With PET-MAD-S 1.6+D3(BJ) (machine-learned potential), we obtain for K3RbF4 (Cmmm) a G_H of 19.44 GPa, a Hill Young's modulus E_H of 49.46 GPa, a Poisson's ratio from the Hill-averaged bulk and shear moduli of 0.272, a longitudinal wave velocity of the polycrystalline aggregate of 4.555 km/s, an aggregate shear-wave velocity V_S of 2.549 km/s and a Debye characteristic temperature from elastic data of 314.7 K.

With PET-MAD-S 1.6 (machine-learned potential), we obtain for NbWRuC3 (No. 38) a G_H of 162.1 GPa, a Hill Young's modulus E_H of 405.5 GPa, a Poisson's ratio from the Hill-averaged bulk and shear moduli of 0.251, a longitudinal wave velocity of the polycrystalline aggregate of 6.701 km/s, an aggregate shear-wave velocity V_S of 3.865 km/s and a Debye characteristic temperature from elastic data of 582.5 K.